First-principles data

[PBEsol] Co2PdTa4Se12 in C2/m, r2SCAN structure, axes b < a < c (remark: without dispersion, so weakly bound layers or chains may lie too far apart; its Fermi surface is small, so slight doping could change this greatly): ρ0λ from the directionally averaged conductivity in the constant-mean-free-path approximation = 172 ×10⁻¹⁶ Ω m²
[HSE06] D1a WNi4 (remark: not checked against measurements; this method has a lower state, which isn't used): a-axis ρ₀λ figure of merit in the constant-mean-free-path approximation = 15.9 ×10⁻¹⁶ Ω m², ρ₀λ product along c (constant mean free path approximation) = 7.91 ×10⁻¹⁶ Ω m², directionally averaged resistivity–mean free path product, constant-λ approximation = 11.9 ×10⁻¹⁶ Ω m²